Simulation summary

AcLa2O4I (P4/mmm) by HSE06 -> calculated band-gap energy 3.99 eV